DFT results

an As dangling bond (backed by two Ga) with added F near the interface of Al2O3 on As-terminated GaAs(001), 0.7 Å into the GaAs from interface 1, the upper As-terminated (001) face of GaAs against Al2O3 / HSE06 hybrid DFT (remark: one site in one model; the site was built around H, so may be tight; a lower structure may be missing; the passivant doesn't stay bonded at the defect; the defect moves or rebonds away from this site; not checked against measurements) / binding energy (positive if bound) relative to interstitial F 8.9 Å into the GaAs (Fermi level at the VBM of GaAs): 2.31 eV / binding energy (positive if bound) relative to interstitial F 8.9 Å into the GaAs (Fermi level at mid-gap of GaAs): 2.65 eV / binding energy (positive if bound) relative to interstitial F 8.9 Å into the GaAs (Fermi level at the CBM of GaAs): 1.88 eV